Computed values

crystal  symmetry  system  functional  remark  result
Pd₈AgTe₂  C2/m, No. 12  -  PET-MAD-S 1.6 (machine-learned potential)  -  volume 17.0 Å^3/atom
SrRu₂GeAs  I4mm, No. 107  -  r²SCAN  -  density of states within about 0.2 eV of the Fermi energy 0.479 states/eV per atom
V₄Pd₅  I4/mmm, No. 139  (001) slab, 3.7 Å film  HISS  doubtful: it includes the strain energy of another functional's geometry  surface energy γ 1.61 J m-2
CaAgZn4  F-43m  Sc substituting for Ca, 1 in 4  r2SCAN+SOC  -  density of states within about 0.4 eV of the Fermi energy 0.396 states/eV per atom
CrIr₂Zn  P4/mmm, No. 123  V_Ir⁰ center, 32-atom cell, from the pure elements  PET-OMat-S (machine-learned potential)  -  energy of formation 2.25 eV
Zr2MnCu  P4/mmm  Re substituting for Mn, 1 in 8  PBEsol+DMFT  -  largest local d moment surviving at long times in the paramagnet 0.299 μB; maximum equal-time d-shell moment 1.871 μB
Ge₂SnF₈  -  V_F⁰ center (site 1 of 3) in a sheet, 33-atom cell  HSE06  doubtful  electron affinity χ 4.65 eV
MnGaB  Cmmm, No. 65  (110) slab, 8.3 Å film  HSE06  -  net magnetic moment μ 0.88 Bohr magnetons per atom